gas-phase dissociative ionization e⁻ + Rh(acac)(C2H4) → Rh(C2H4)⁺ + acac + 2 e⁻, acac: acetylacetonato by r2SCAN-D4//ωB97X-D3(BJ) (remark: not checked against measurements) → thermochemical reaction threshold ΔE(0 K) 10.79 eV
gas-phase dissociative ionization e⁻ + Si(NMe2)3(OiPr) → Si(NMe2)2(OiPr)⁺ + NMe2 + 2 e⁻ by r2SCAN-D4//ωB97X-D3(BJ) (remark: not checked against measurements) → thermochemical reaction threshold ΔE(0 K) 9.17 eV
the gas-phase ion-pair formation e⁻ + ZrCp(OH)2 → ZrCp(OH)⁺ + OH⁻ + e⁻ by ωB97M-V//ωB97X-D3(BJ) (remark: not checked against measurements) → thermochemical reaction threshold ΔE(0 K) 9.44 eV
gas-phase dissociative electron attachment e⁻ + Ta(NtBu)H → Ta(NtBu) + H⁻ by r2SCAN-D4//ωB97X-D3(BJ) (remark: not checked against measurements; a ground state's spin is unsure; lacks the spin-orbit correction) → thermochemical reaction threshold ΔE(0 K) 2.28 eV
dissociative (e,2e) reaction of gas-phase HfH<sub>2</sub>F leading to neutral HfH<sub>2</sub> and the F⁺ ion by B2GP-PLYP-D3(BJ)//ωB97X-D3(BJ) (remark: not checked against measurements; a structure keeps a stray imaginary mode) → thermochemical reaction threshold ΔE(0 K) 24.52 eV
gas-phase ion-pair formation e⁻ + ZrMe4 → ZrMe3⁺ + CH3⁻ + e⁻ by B2GP-PLYP-D3(BJ)//ωB97X-D3(BJ) (remark: not checked against measurements) → thermochemical reaction threshold ΔE(0 K) 9.51 eV
H⁻ + SiO(OH)⁺ ion-pair channel of gas-phase Si(O)H(OH) under electron impact by PBE0-D3(BJ)//ωB97X-D3(BJ) (remark: not checked against measurements) → thermochemical reaction threshold ΔE(0 K) 12.26 eV
gas-phase dissociative ionization e⁻ + MoO(NMe2) → MoO⁺ + NMe2 + 2 e⁻ by ωB97M-V//ωB97X-D3(BJ) (remark: not checked against measurements; a ground state's spin is unsure) → thermochemical reaction threshold ΔE(0 K) 11.10 eV
gas-phase dissociative ionization e⁻ + HfCp2(NH2) → HfCp2⁺ + NH2 + 2 e⁻ by ωB97M-V//ωB97X-D3(BJ) (remark: not checked against measurements) → thermochemical reaction threshold ΔE(0 K) 9.86 eV
e + IrF(CO) → F + Ir(CO)+ + 2e (dissociative ionization, gas phase) by B2GP-PLYP-D3(BJ)//ωB97X-D3(BJ) (remark: not checked against measurements) → thermochemical reaction threshold ΔE(0 K) 12.78 eV
gas-phase DEA pathway of MoH(CO)<sub>2</sub> with MoH(CO)⁻ as the ionic fragment and CO as the neutral fragment by PBE0-D3(BJ)//ωB97X-D3(BJ) (remark: not checked against measurements; a ground state's spin is unsure) → thermochemical reaction threshold ΔE(0 K) 0.82 eV
gas-phase ion-pair formation e⁻ + HfPhCl3 → HfPhCl2⁺ (rearranged) + Cl⁻ + e⁻ by PBE0-D3(BJ)//ωB97X-D3(BJ) (remark: not checked against measurements) → thermochemical reaction threshold ΔE(0 K) 8.42 eV
the gas-phase dissociative ionization e⁻ + SnCl3(OAc) → SnCl3 + OAc⁺ (rearranged) + 2 e⁻ by B2GP-PLYP-D3(BJ)//ωB97X-D3(BJ) (remark: not checked against measurements) → thermochemical reaction threshold ΔE(0 K) 11.21 eV
the gas-phase dissociative ionization e⁻ + SnHBr2 → SnBr2⁺ + H + 2 e⁻ by PBE0-D3(BJ)//ωB97X-D3(BJ) (remark: not checked against measurements) → thermochemical reaction threshold ΔE(0 K) 10.47 eV
the gas-phase ion-pair formation e⁻ + SiHFClI → SiHClI⁺ + F⁻ + e⁻ by ωB97M-V//ωB97X-D3(BJ) (remark: not checked against measurements) → thermochemical reaction threshold ΔE(0 K) 10.66 eV
H⁻ + CF<sub>3</sub>CHOH⁺ ion-pair channel of gas-phase CF<sub>3</sub>CH<sub>2</sub>OH under electron impact, parent molecule: 2,2,2-trifluoroethanol by CCSD(T)//ωB97X-D3(BJ) (remark: not checked against measurements) → thermochemical reaction threshold ΔE(0 K) 11.57 eV
breakup of a free Ir(SiH<sub>3</sub>) molecule into atomic iridium and SiH<sub>3</sub>⁻ on electron capture by CCSD(T)//ωB97X-D3(BJ) (remark: not checked against measurements) → thermochemical reaction threshold ΔE(0 K) 1.71 eV
reaction COCl<sub>2</sub>(g) + e⁻ → ClCO(g) + Cl⁻(g) by CCSD(T)//ωB97X-D3(BJ) (remark: not checked against measurements) → thermochemical reaction threshold ΔE(0 K) -0.31 eV
dissociative (e,2e) reaction of gas-phase OsOCl<sub>2</sub> leading to neutral OsOCl and the Cl⁺ ion by ωB97M-V//ωB97X-D3(BJ) (remark: not checked against measurements; includes a large, rough spin-orbit shift) → thermochemical reaction threshold ΔE(0 K) 16.70 eV
gas-phase dissociative electron attachment e⁻ + AlH2(nBu) → AlH2 + nBu⁻ by ωB97M-V//ωB97X-D3(BJ) (remark: not checked against measurements) → thermochemical reaction threshold ΔE(0 K) 3.45 eV
gas-phase dissociative electron attachment e⁻ + SbHMe2 → SbHMe⁻ + CH3 by r2SCAN-D4//ωB97X-D3(BJ) (remark: not checked against measurements) → thermochemical reaction threshold ΔE(0 K) 1.24 eV
the gas-phase dissociative electron attachment e⁻ + HfF(NMe2)3 → HfF(NMe2)2⁻ + NMe2 by r2SCAN-D4//ωB97X-D3(BJ) (remark: not checked against measurements) → thermochemical reaction threshold ΔE(0 K) 3.59 eV
the gas-phase dissociative ionization e⁻ + HfCp(NMe2)2 → HfCp(NMe2) + NMe2⁺ + 2 e⁻ by r2SCAN-D4//ωB97X-D3(BJ) (remark: not checked against measurements; a ground state's spin is unsure; the ion is taken intact, though it has a lower isomer) → thermochemical reaction threshold ΔE(0 K) 12.52 eV
gas-phase dissociative ionization e⁻ + NtBu → tBu⁺ + N + 2 e⁻, parent molecule: tert-butylnitrene by r2SCAN-D4//ωB97X-D3(BJ) (remark: not checked against measurements) → thermochemical reaction threshold ΔE(0 K) 9.73 eV